{"formula": "Ti(N(CH3)2)3Cp adsorbed on Si-terminated C54-TiSi2(111) precovered with 13.2 H per nm²", "case": "1.82 nm² cell", "xc": "r2SCAN+rVV10//rev-vdW-DF2", "remark": "the same calculation in rev-vdW-DF2 missed its lab check on clean surfaces; the search may have missed a lower arrangement of the layer; may include a further rebuilding of the surface", "E_form vs. Ti(N(CH3)2)3Cp(g) [eV]": -0.74}
{"formula": "NH2NH adsorbed on Ir(111) precovered with 2.9 CH2CHCH2 per nm²", "case": "1.03 nm² cell", "xc": "rev-vdW-DF2", "remark": "this method missed its lab check on clean surfaces; the layer rearranges into a higher form than its reference, and a lower one may exist", "formation energy w.r.t. NH3(g) + H2(g) [eV]": 0.86, "change in adsorbate binding energy from the clean surface (positive = weakened, negative = strengthened) [eV]": 0.52}
{"formula": "adsorbed Al(CH3CH(CH2)CH3)2 on the aluminum-terminated (100) surface of NiAl", "xc": "RPBE//rev-vdW-DF2", "remark": "the same calculation in rev-vdW-DF2 missed its lab check; some starts fell apart, so it may be short-lived", "formation energy w.r.t. Al(s) + CH4(g) + H2(g) [eV]": 5.86}
{"formula": "MoBr adsorbed on Si-terminated Mo3Si(110) precovered with 8.9 O per nm²", "case": "1.35 nm² cell", "xc": "RPBE//rev-vdW-DF2", "remark": "the same calculation in rev-vdW-DF2 missed its lab check on clean surfaces; the surface itself rearranges; the layer rearranges into a lower form than its reference", "formation energy w.r.t. Mo(s) + HBr(g) + H2(g) [eV]": -0.40, "change in adsorbate binding energy from the clean surface (positive = weakened, negative = strengthened) [eV]": 0.36}